Computed values

crystal	space group	system	method	result
orthorhombic FeNi5	Amm2, #38	-	r2SCAN	lattice constant a 4.035 Å; lattice constant b 2.473 Å; lattice constant c 12.88 Å
orthorhombic Cs2PdH2	Pnnm, #58	-	r2SCAN	lattice constant a 6.948 Å; lattice constant b 8.512 Å; lattice constant c 5.532 Å
monoclinic Y5HfN6	C2/m, #12	-	r2SCAN	lattice constant a 5.906 Å; lattice constant b 10.22 Å; lattice constant c 5.901 Å; density 6.990 g/cm³; mean distance to the nearest neighbour 2.344 Å; β of the conventional cell 109.5 °
chalcopyrite CdGeP2	I-42d	Cl substituting for P, 1 in 16	HSE06	lattice constant a 5.764 Å; lattice constant c 11.05 Å; mean distance from the doped site to its 4 nearest neighbours 2.777 Å; change in volume per atom 1.925 %
HfRu2Ge	Fm-3m	Pb substituting for Ge, 1 in 8	r2SCAN	lattice constant a 6.251 Å; mean distance from the doped site to its 8 nearest neighbours 2.770 Å; change in volume per atom 1.742 %
hexagonal Y2Cu2Te	P-6m2, #187	-	r2SCAN	lattice constant a 4.132 Å; lattice constant c 7.837 Å; density 6.197 g/cm³; mean distance to the nearest neighbour 2.791 Å; mean distance from Te to its 6 nearest neighbours 3.172 Å
trigonal Hf2Pd3In	P-3m1, #164	-	r2SCAN	lattice constant a 4.646 Å; lattice constant c 11.49 Å; density 12.23 g/cm³; mean distance to the nearest neighbour 2.787 Å; shortest distance between two atoms 2.763 Å
tetragonal In2ScPd3	P4/mmm, #123	-	r2SCAN	lattice constant a 3.328 Å; lattice constant c 9.572 Å; density 9.303 g/cm³; mean distance to the nearest neighbour 2.833 Å; mean distance from Pd to its 8 nearest neighbours 2.843 Å
Cr3Si-type Mo3Sn	-	lead atom occupying a tin lattice site, 1 of 8 replaced	r2SCAN	lattice constant a 5.101 Å; mean distance from the doped site to its 12 nearest neighbours 2.876 Å; change in volume per atom 0.430 %
ordered inverse spinel Mg2TiO4	-	iron atom occupying a titanium lattice site, 1 of 4 replaced	r2SCAN	lattice constant a 5.945 Å; lattice constant c 8.357 Å; mean distance from the doped site to its 6 nearest neighbours 1.913 Å; change in volume per atom -1.393 %
hexagonal Hf2NiAsP	P63/mmc, #194	-	r2SCAN	lattice constant a 3.766 Å; lattice constant c 13.22 Å; density 10.66 g/cm³; mean distance to the nearest neighbour 2.471 Å; shortest distance between two atoms 2.175 Å
trigonal SnGeSe3	P-31m, #162	-	r2SCAN+rVV10	lattice constant a 6.667 Å; lattice constant c 6.764 Å